{"formula": "Bi1 Eu2 Li2 Sb1", "sg": "P2_1/m", "xc": "r²SCAN", "K0 [GPa]": 35}
{"formula": "Na2 Ni3 O8 Ru1", "sg": "C2/m", "xc": "r2SCAN+U", "formation energy per atom [eV atom⁻¹]": -1.23}
{"formula": "GdFeO3-type SrRuO3", "case": "transition: Curie", "xc": "GGA-PBE", "fraction of the local moment magnitude retained in the spin-disordered state [%]": 79, "pressure of the spin-disordered paramagnetic state relative to the magnetically ordered state [GPa]": -0.5}
{"formula": "Ag1 Ba1 Ge1", "sg": "P-6m2", "xc": "r²SCAN", "net spin moment [μB per atom]": 0.00}
{"formula": "F3 O3 P1 Ti1", "sg": "P-1", "xc": "r2SCAN+rVV10", "formation energy per atom [eV atom⁻¹]": -3.06}
{"formula": "Fe1 I1 Lu1", "sg": "P-3m1", "xc": "r2SCAN+rVV10", "V/N [Å³/atom]": 25.1}
{"formula": "Fe1 Mn2 Pt1", "sg": "P4/mmm", "xc": "GGA-PBE", "ρ [g/cm3]": 11.45, "formation energy with respect to competing phases [meV per atom]": 40, "energy of cohesion [eV atom⁻¹]": 4.76, "electronic DOS g(EF) [per eV per atom]": 0.64}
{"formula": "Lu1 Pb1 Pt2 Zr1", "sg": "P4_2/mnm", "xc": "r²SCAN", "net spin moment [μB per atom]": 0.00}
{"formula": "Ca2IrH5", "sg": "P4/nmm", "expt.": "Ca2IrH5 (fluorite-type metal lattice, Fm-3m): density 4.8 g/cm³", "xc": "GGA-PBE", "ρ [g/cm3]": 4.83, "formation energy with respect to competing phases [meV per atom]": -62, "energy of cohesion [eV atom⁻¹]": 3.43}
{"formula": "Ca1 Mn4 Ni3 O12", "sg": "Im-3", "xc": "r²SCAN", "ρ [g/cm3]": 5.60, "formation energy with respect to competing phases [meV per atom]": 91, "energy of cohesion [eV atom⁻¹]": 5.03}
{"formula": "ordered BaAl2Ge0.5Si1.5", "sg": "P4mm", "xc": "r²SCAN", "elastic shear modulus [GPa]": 24, "Young modulus [GPa]": 63}
{"formula": "VCl2·2H2O", "sg": "C2/m", "xc": "r2SCAN+U+rVV10", "ρ [g/cm3]": 2.39, "formation energy with respect to competing phases [meV per atom]": -25}